{"compound": "SnSi3C2Ge2", "space_group": "P3m1", "system": "Bi dopant on a Si site (next to 3 C and 1 Ge), substituted fraction x = 1/12", "method": "AM05", "density of states within about 0.4 eV of the Fermi level [states/eV per atom]": 0.114}
{"compound": "SrMg2PtGe", "space_group": "I4mm", "system": "Ag dopant on a Mg site, substituted fraction x = 1/10", "method": "optB88-vdW", "density of states within about 0.4 eV of the Fermi level [states/eV per atom]": 0.474}